Calculated properties

Cu3Ga2O12Rh2Y (Pn-3) by r2SCAN → G 102 GPa, tensile modulus 266 GPa
AlF8Li5 (Pmc21) by HSE06 → calculated band-gap energy 10.2 eV
BaFFe2LaO6Sr (P4/nmm) by r2SCAN+U → total magnetic moment per atom 0.0 Bohr magnetons per atom
AgAl5S8 (Pmma) by r2SCAN+rVV10 → total magnetic moment per atom 0.0 Bohr magnetons per atom